triclinic In₂Br₅Cl [P1] was studied in r²SCAN+D4, where its average electron effective mass equals 0.43 mₑ.